DFT results

Ca2AgCu2 (C2/c), (010) surface, 5.6 Å film
functional: DFT (LDA)
work function Φ: 3.25 eV

Ni3Cu (C2/m), (010) slab, slab thickness = 6.2 Å
functional: DFT-PBEsol
work function Φ: 4.68 eV

Fe3B (Pnma), (010) slab, slab thickness = 16.3 Å
functional: DFT-PBEsol
work function Φ: 4.01 eV

Y2ScZn (P4mm), (110) slab, slab thickness = 12.1 Å
functional: DFT-PBEsol
work function Φ: 3.18 eV

LaRhNiSnAs (P4/nmm), (100) surface, 8.6 Å film
functional: DFT-PBEsol
work function Φ: 4.06 eV

Ti2RhNiSb2 (R3m), (11-20) surface, 6.3 Å film
functional: DFT (LDA)
work function Φ: 4.20 eV

Rh3Sn4 (R-3m), (10-11) surface, 10.5 Å film
functional: DFT-PBEsol
work function Φ: 4.30 eV

Pt3Cu7 (C2/m), (010) slab, slab thickness = 7.5 Å
functional: DFT-r2SCAN
work function Φ: 4.96 eV

Y4C2Te, (11-20) film, about 7 Å thick (on the ordered crystal's own axes)
functional: DFT (LDA)
work function Φ: 3.11 eV

NiAuIn4 (P4/mmm), (101) surface, 3.7 Å film
functional: r²SCAN+rVV10
work function Φ: 4.09 eV

BaMgAu2Zn, (100) film, about 9 Å thick, with Cd for the outermost Au
functional: DFT-r2SCAN
work function Φ: 3.08 eV

MgScZr, (100) film, thickness ~8 Å, Cd replacing the outermost Mg atoms
functional: SCAN+rVV10
work function Φ: 3.42 eV